First-principles data

crystal  symmetry  method  remark  enthalpy of formation [eV/atom]
Zn6SSe4Te  P3m1  DFT (LDA)  doubtful: it includes the strain energy of another functional's geometry  -0.54
orthorhombic NiPt6Fe5  Cmmm  TM  doubtful: it includes the strain energy of another functional's geometry  -0.20
tetragonal Ru5Ta4  I4/mmm  DFT-r2SCAN  -  -0.28
trigonal Ti2ScN3  P-3m1  PET-OMAD-S (machine-learned potential)  -  -2.03
monoclinic ordered HfTe1.25S0.75  Cm  rVV10  -  -1.09
V2Ni3  Cmcm  DFT-r2SCAN  -  -0.18
triclinic Sn4CdZn3As6Sb2  P1  DFT-PBEsol  -  -0.08
hexagonal Mo4GeC2As  P-6m2  DFT-HSE06  -  -0.07
tetragonal ordered Sn0.0625Ge0.125Si0.8125  P-42m  DFT-r2SCAN  -  0.04
Tl2AsBi  I-42d  DFT (LDA)  doubtful: it includes the strain energy of another functional's geometry  0.21
Pt4ZrSTe9  Cm  DFT-HSE06  doubtful: it includes the strain energy of another functional's geometry  -0.60
tetragonal GaBaGeF  P4/nmm  SCAN  doubtful: it includes the strain energy of another functional's geometry  -1.85
trigonal Ga2Mg2Te2Se3  P-3m1  rev-vdW-DF2  -  -0.67
orthorhombic TaBiPb2O6  Pmm2  SCAN+rVV10  -  -1.82
rhombohedral Sn2Ru3VNb  R3m  PET-OMAD-S (machine-learned potential)  -  -0.24
monoclinic CuLiK4AsSb  Cm  PET-OMAD-S (machine-learned potential)  -  -0.39